Calculated properties

According to r2SCAN, a (111) slab of Cs6CaSn8 in Pa-3 has a specific surface energy of 0.1 J m⁻².
According to r2SCAN, Zr2VAl3 in R-3m has a modulus of rigidity (G) of 94 GPa and a Young's modulus of elasticity of 224 GPa.
At the HSE06 level, Si3B22C4 in Cm shows a computed direct gap E_g^dir of 2.86 eV.
According to r2SCAN, CaMn3Ge in Pm has a formation energy per atom of 0.0 eV/atom.